1. Ba3SrMg2Si4O14 (Cm, #8), +3% uniaxial strain along [010]: vdW-DF-C09 calculated E_g 4.34 eV
2. ErPtO2 (R-3m, #166), on the lattice of ErNiO2: PBEsol+SOC calculated E_g 0.00 eV
3. Sn3Zn2SeTe4 (R3m, #160): GGA-PBEsol E_f -0.26 eV atom⁻¹
4. YScTl2Te4 (P2/m): PET-OMAD-S (machine-learned potential) incompressibility 36 GPa
5. MgZnGa2Al2O8 (Imm2, #44): HSE06 absorption edge at α = 10 μm⁻¹ 6.299 eV, reflectivity R(λ = 589 nm) 7.195 %, n at 589 nm 1.733, extinction coefficient at 589 nm 0.000, n at 193 nm 1.956, extinction coefficient at 193 nm 0.169
6. ScVSb (I4/mmm, #139): HSE06 calculated E_g 0.00 eV
7. Ag2CdSnSe4 (Ama2, #40): LDA electronic DOS in a window of about ±0.4 eV centered on the Fermi energy 0.352 states/eV per atom
8. Zr3Pd2NiAl3 (P-62m, #189), +1% uniaxial strain along [11-20], other dimensions held: TASK calculated E_g 0.00 eV
9. MgScPt4Ge2 (Amm2): PET-OMAD-S (machine-learned potential) incompressibility 154 GPa
10. LiAgBa2Te2F2 (P-4m2): r²SCAN harmonic mean of the directional hole effective masses 0.573 mₑ
11. Ta3Ga4 (Immm, #71): GGA-PBEsol volume 15.9 Å^3/atom
12. IrCoAl2 (P4/mmm), +3% biaxial strain in the (001) plane: MS1 net spin moment 0.10 μB/atom